Computed values

When the LiHTe(110) surface [No. 26] (3.7 Å thin film) is calculated with HSE06, the valence band maximum below the vacuum level is 5.88 eV. When Si_{Ga} (site 3 of 3) in indium gallium aluminum nitride In2Ga3Al2N7 [No. 8] (16.7% Si substitution) is calculated with HSE06, the computed widest gap in the density of states around E_F is 2.064 eV and the computed ε(lowest unoccupied) − ε(highest occupied) is 0.000 eV. When neutral Au_{Sn} (site 1 of 3) in intermetallic Au4Ga3Sn3 [No. 156] (calculated in a cell of 40 atoms) is calculated with v2-sregTM, the electronic DOS in a window of about ±0.4 eV centered on the Fermi energy is 0.367 states/eV per atom. When CdIn7Sn [Fmm2] is calculated with PBEsol, the ΔH_f is 0.01 eV/atom. We ran r²SCAN+rVV10 on a neutral Br-on-S antisite (3-fold site) in MgMnBi2S4Br2 [C2/m] (30-atom cell) (remark: not the ground state) and found that its total spin magnetic moment of the cell is 14 μB and its largest on-site spin moment is 4.465 μB. When the (11-20) surface of FrCrSe2 [R-3m] (7.7 Å film) is calculated with PBEsol, the largest on-site spin moment is 3.072 μB. We ran HSE06 on the ZrNH(110) surface [No. 216] (3.5 Å thin film) and found that its computed minimum direct band gap is 3.901 eV. We ran HSE06 on neutral P_{Ga} (site 2 of 4) in ordered Ga0.5Al0.5P0.625As0.375 [No. 25] (32 atoms per supercell, pure elements as reference) (remark: doubtful: it includes the strain energy of another functional's geometry) and found that its energy of formation is 3.06 eV. We ran r2SCAN on Si_{Ga} in intermetallic Ti3Zn2Ga [No. 12] (1 in every 6 substituted) and found that its a-axis length is 3.992 Å, its b-axis length is 11.97 Å, its lattice parameter c is 3.817 Å, its mean distance between the dopant and its 12 nearest neighbours is 2.771 Å and its relative change in mean atomic volume is -0.445 %. We ran LDA on Zr2I5Br [Amm2] (remark: doubtful: it includes the strain energy of another functional's geometry) and found that its ΔH_f is -1.41 eV/atom. When the (001) facet of manganese aluminum silicide MnAlSi [No. 129] (11.4 Å thin film) is calculated with MACE-MPA-0 (machine-learned potential), the specific surface energy is 1.60 J/m2. We ran MS-PBEl on Co_{Ni} in intermetallic Hf3PdNi2Al3 [No. 189] (25% Co substitution) and found that its electronic DOS in a window of about ±0.4 eV centered on the Fermi energy is 0.446 states/eV per atom.